Computed values

Calculations on BaIrSiO$_{6}$ (#149) (uniaxial strain ε = -2% along [11$\bar{2}$0]) with HSE06 yield a volume per atom of 13.6 Å3/atom. With rVV10, we obtain for CH$_{2}$N$_{4}$ (#1) (at a pressure of 4 GPa) a volume per atom of 8.8 Å3/atom. With HSE06, we obtain for CaMgPH (#129) a theoretical energy band gap of 1.79 eV. Calculations on CuSnGe$_{2}$O$_{6}$ (#146) with vdW-DF3-opt2 yield a theoretical energy band gap of 0.00 eV. With LDA, we obtain for NbTiZnIn (P4mm) a theoretical energy band gap of 0.00 eV. Calculations on Be$_{2}$SSe (#115) ((100) in-plane biaxial strain of +2%) with GGA-PBEsol yield a ΔE vs. the undeformed cell of 6.976 meV atom⁻¹ and an average in-plane stress (tensile positive) of 3.748 GPa. Calculations on BaCaPd (P21/m) with LDA yield a formation energy of -0.48 eV/atom. With HSE06, we obtain for PtCu$_{2}$ (#189) (constrained to the NiCu$_{2}$ lattice) a theoretical energy band gap of 0.00 eV. With GGA-PBEsol, we obtain for Cu$_{2}$Ag$_{2}$Al (#139) a formation energy of -0.08 eV/atom. With GGA-PBEsol, we obtain for Cu6TaVTe8 (P-4m2) a volume per atom of 24.7 Å3/atom. With GGA-PBEsol, we obtain for BaCa$_{3}$Ge$_{8}$ (#155) (uniaxial strain ε = -4.5% along [0001]) a ΔE vs. the undeformed cell of 13.18 meV atom⁻¹ and a uniaxial stress (tension positive) of -3.955 GPa. With r²SCAN, we obtain for Ba$_{2}$SrLu$_{4}$O$_{9}$ (#146) a hole effective mass (harmonic mean over directions) of 1.178 m₀, a highest Γ-point phonon frequency of the simulation cell of 689.5 1/cm and an excess enthalpy over a mechanical mixture of R3 Ba$_{3}$Lu$_{4}$O$_{9}$ and R3 Sr$_{3}$Lu$_{4}$O$_{9}$ of -11.20 meV atom⁻¹.